Computed values

rutile (100) TiO2/HfO2 SL, stress-free P2 phase, 1/3 cation-plane repeat, a, b, c directions of ideal rutile by r²SCAN+rVV10 (remark: not checked against measurements) => unit-cell edge length a 4.759 Å, b lattice parameter 4.757 Å, lattice constant c 3.182 Å, V_cell/Z 36.01 Å³, max. cell-angle deviation from 90° 0.8 °
Si, substitutional C neighboring a N interstitial, charge -1, Cs symmetry, local vibrational mode: the highest of 5, an asymmetric Si-N-Si stretch by PBEsol at r²SCAN's lattice => vibrational wavenumber in the harmonic approximation using a cell with 64 sites and a single k point 1203 cm⁻¹
t-phase Hf0.5Zr0.5O2 (P42/nmc) with 6.25% Sc (cation-site basis) and 1.56% compensating O vacancies (O-site basis), epitaxially strained to the (111) plane of the polar phase at 0% biaxial strain, in its own lowest-energy orientation, single Hf15Zr15Sc2O63 SQS by r²SCAN+rVV10 (remark: not checked against measurements) => one third of the trace of the optical dielectric tensor 4.90
InGaZnO4 (amorphous, quench rate = 270 K/ps), Zn atom (bonded to 4 O; 3.77 Å from the defect) at interstitial H (charge -1; as a hydroxyl; nearest metals Ga at 2.4 Å, In at 2.6 Å, In at 2.6 Å, Zn at 3.0 Å and Ga at 3.2 Å) by HSE06 on r²SCAN geometries (remark: such values missed their lab check; a learned potential made the glass; it may ionize in a larger cell; metals trap two of the electrons, and in HSE06 such forms are almost never as stable as charge +1; includes a lasting rearrangement of the glass) => zinc-67 quadrupolar coupling C_Q 18.7 MHz
the reaction Ti(N(CH3)2)2Cl2* + AlH2* → Ti(N(CH3)2)2Cl* + AlH2Cl* on Al-terminated Al3Ti(110) by rev-vdW-DF2 (remark: this method missed its lab check) => ΔE‡ from the separately adsorbed reactants 0.52 eV
HCO adsorbed on Mo(110) precovered with 2.7 CH2CHCH2 per nm², 1.12 nm² cell by RPBE//rev-vdW-DF2 (remark: the same calculation in rev-vdW-DF2 missed its lab check on clean surfaces) => formation energy E_f with respect to gaseous CH4, H2O and H2 1.07 eV, change in adsorption energy relative to the clean surface (positive = weaker binding) 0.11 eV
Al in place of one Cu atom 2.5 Å below the Cu(110) surface by rev-vdW-DF2 (remark: this method missed its lab check on pure metals) => Al-for-Cu substitution energy vs. solid aluminum and copper -0.71 eV, E_seg (vs. equivalent site 3.7 Å deep, negative when this site is preferred) -0.04 eV
amorphous In-Ga-Zn oxide (In:Ga:Zn = 2:1:3), Ga atom (neighbours O at 1.81, 1.84 and 1.86 Å; nearest metal Zn at 2.88 Å; 1.84 Å from the defect) with the most spin in its sphere at an O vacancy (charge +1; the missing O was bonded to 1 Ga and 3 Zn; nearest metals Ga at 1.8 Å, Zn at 1.9 Å, Zn at 2.4 Å, Zn at 2.4 Å and Zn at 3.3 Å) by HSE06 on r²SCAN geometries (remark: a learned potential made the glass; it may ionize in a larger cell; this form is never the stable one in HSE06) => local s spin magnetization inside the PAW sphere 0.050 electrons, p-projected spin density integrated over the atomic PAW sphere 0.076 electrons, local d spin magnetization in the PAW sphere 0.014 electrons
freestanding Hf0.5Zr0.5O2 membrane with (100) faces and 6 cation layers, derived from the monoclinic P21/c polymorph, ordering: alternating Hf/Zr planes, biaxial strain: +3%, adsorbates: none by r²SCAN+rVV10 (remark: not checked against measurements) => cation layer 1–2 spacing (surface layer = 1, avg. of both sides) 2.136 Å, cation layer 2–3 spacing (surface layer = 1, avg. of both sides) 2.746 Å, cation layer 3–4 spacing (surface layer = 1, avg. of both sides) 2.180 Å
Al(C2H5)2(CH3)(ads) → Al(C2H5)(CH3)(ads) + C2H5(ads) on Al3Ta(110) with Al termination by harmonic transition-state theory on rev-vdW-DF2 (remark: this method missed its lab check on barriers) => 200 °C forward rate constant, log10(k/s⁻¹) 10.6, 300 °C forward rate constant, log10(k/s⁻¹) 11.1, 400 °C forward rate constant, log10(k/s⁻¹) 11.4, base-10 logarithm of the per-site reverse rate constant in s⁻¹ at 300 °C and unit coverages 10.2, log10 of the probability of reaction per surface impingement from the gas at 300 °C 0.0
bare Ru(0001), ordered monolayer of the carboxylic acid C9H18O2 (R-COOH → RCOO* + ½ H2, R = octyl), 4.54 molecules per nm², 2 per cell by r²SCAN+rVV10 on rev-vdW-DF2 geometries (remark: not checked against measurements) => per-molecule reaction energy ΔEr (from the uncoated surface and gaseous reactant, ΔEr < 0 favorable) -2.16 eV, WF of the uncoated surface 5.16 eV
the reaction cyclo[C(CH2CH3)CH2CH2CHCH]* → EtCpH* + H* on Rh(211), EtCpH: 1-ethylcyclopentadiene by optB88-vdW//rev-vdW-DF2 (remark: not checked against measurements) => reaction energy with each species adsorbed separately -0.45 eV
amorphous In-Ga-Zn oxide (In:Ga:Zn = 4:2:3), Zn atom (neighbours O at 1.85, 1.87 and 1.91 Å; nearest metal In at 3.01 Å; 2.28 Å from the defect) at an O vacancy (charge +2; the missing O was bonded to 1 In, 1 Ga and 2 Zn; nearest metals Zn at 2.3 Å, Zn at 2.3 Å, Ga at 2.9 Å, Ga at 3.2 Å and In at 3.7 Å) by r2SCAN meta-GGA (remark: such values missed their lab check; a learned potential made the glass; includes a lasting rearrangement of the glass) => zinc-67 quadrupolar coupling C_Q 59.6 MHz, EFG asymmetry parameter η 0.21
gas-phase dissociative ionization e⁻ + SnMeF3 → SnF3⁺ + CH3 + 2 e⁻ by r²SCAN-D4//ωB97X-D3(BJ) (remark: not checked against measurements) => minimum energy thermochemically required for the reaction at 0 K 12.96 eV
gas-phase reaction BH2Ph → BH + C6H6 by ωB97M(2)//PBE0-D3(BJ) (remark: not checked against measurements) => one-step enthalpy of the transition state relative to the reactants at 298 K 422.3 kJ/mol
Ga in place of one Si atom in the top plane of the Si-terminated tetragonal MoSi2(112) surface by BEEF-vdW on rescaled rev-vdW-DF2 geometries (remark: the same calculation in rev-vdW-DF2 missed its lab check on pure metals) => energy change on replacing one silicon atom with gallium drawn from gaseous GaH3 less 3/2 H2, the removed atom going to solid silicon -1.69 eV, E_seg (vs. equivalent site 4.4 Å deep, negative when this site is preferred) -1.03 eV
α-quartz SiO2(0001) with 9.7 F per nm², etch step (*O)2SiF2 + ClF3(g) → (*O)SiF3 + *OClF2 (ClF3 breaking the Si-O back bond), surface area of 1.44 nm² per cell by r²SCAN+rVV10 (remark: this method missed its lab check on barriers; a lower path may exist) => intrinsic activation energy (relative to the adsorbed reactant) 1.32 eV, energy of the transition state relative to the isolated reactants 0.99 eV, overall activation barrier (maximum energy increase from any state to a subsequent one) 1.32 eV
orthorhombic Hf2Ga3 intermetallic in Fdd2, at the r2SCAN equilibrium geometry, lattice constants ordered c < a < b by HSE06 hybrid DFT => areal ballistic conductance for transport normal to the (001) plane 0.494 ×10¹⁵ S/m², areal ballistic conductance for transport normal to the (100) plane 0.345 ×10¹⁵ S/m², areal ballistic conductance for transport normal to the (010) plane 0.327 ×10¹⁵ S/m², areal ballistic conductance for transport normal to the (110) plane 0.341 ×10¹⁵ S/m², areal ballistic conductance for transport normal to the (101) plane 0.457 ×10¹⁵ S/m², areal ballistic conductance for transport normal to the (011) plane 0.473 ×10¹⁵ S/m²
amorphous In-Zn oxide (In:Zn = 5:1), In atom (neighbours O at 2.05, 2.06, 2.13 and 2.14 Å; H at 1.92 Å; nearest metal Zn at 3.06 Å; 1.92 Å from the defect) at an O vacancy holding two H (charge +2; as one H on metal and a hydroxyl; the missing O was bonded to 3 In; nearest metals In at 2.1 Å, In at 2.1 Å, In at 2.3 Å, In at 3.4 Å and In at 3.6 Å) by LAK on r²SCAN geometries (remark: such values missed their lab check, which had only other elements; a learned potential made the glass; includes a lasting rearrangement of the glass) => nuclear quadrupole interaction constant C_Q(¹¹⁵In) 114 MHz, EFG asymmetry parameter η 0.77
elementary step CH3C(O)CHC(CH2)O* + * → CH3CCHC(CH2)O* + O* on NiSi2(111) with Si termination by harmonic transition-state theory on r²SCAN+rVV10//rev-vdW-DF2 (remark: the same calculation in rev-vdW-DF2 missed its lab check on barriers) => 200 °C forward rate constant, log10(k/s⁻¹) 2.6, 300 °C forward rate constant, log10(k/s⁻¹) 4.2, 400 °C forward rate constant, log10(k/s⁻¹) 5.4, base-10 logarithm of the per-site reverse rate constant in s⁻¹ at 300 °C and unit coverages 2.7
gas-phase dissociation Mo(C4H6) → Mo + 1,3-C4H6, ligand: butadiene by CCSD(T)//ωB97X-D3(BJ) (remark: not checked against measurements; some of this molecule's thresholds have a large triples correction; a ground state's spin is unsure) => bond dissociation energy (BDE) at 0 K 1.16 eV
the transition state of the gas-phase silylation MoCl4 + SiH2Cl2 → Mo(SiHCl2)Cl3 + HCl, triplet path by ωB97X-V => forming H–Cl bond length 1.62 Å, Mayer bond order of the forming H-Cl bond 0.36
Si-H bond cleavage in SiH(SiH3)2-H (Si cluster model) by aqueous F⁻, 1 further explicit water, etchant at 1 mol/L, associative path by r²SCAN-D4/SMD//B3LYP-D4 (remark: this method missed its lab check; the change with temperature is unreliable; with so few waters the separated reactants lie too high, so the etchant seems too reactive) => base-10 logarithm of the per-bond Eyring rate in s⁻¹ at 80 °C and an etchant concentration of 1 mol L⁻¹ 2.2
HF adsorbed on hydroxylated anatase TiO2(001), with 4.7 terminal OH per nm², coverage 0.78 per nm², reacted: split into F (on Ti) and H (on O), 1 F-H bond opened by ωB97M-V//r²SCAN+rVV10 (remark: not checked against measurements; the real surface's reconstruction is left out; other products may be lower) => energy of reactive adsorption from the gas phase, negative for exothermic adsorption -1.09 eV